Simulation summary

a-InGaZnO₄ (low density, 4.75 g/cc), O atom (bonded to 2 In, 1 Ga and 1 Zn; to 2 In and 1 Ga without the defect; 3.32 Å from the defect) at an O vacancy (charge 0; the missing O was bonded to 2 In and 1 Ga; nearest metals In at 1.5 Å, Ga at 1.9 Å, Zn at 3.0 Å, In at 3.1 Å and Ga at 3.4 Å); LAK on r2SCAN geometries (remark: such values missed their lab check; a learned potential made the glass; includes a lasting rearrangement of the glass); ¹⁷O quadrupolar coupling constant C_Q: 3.30 MHz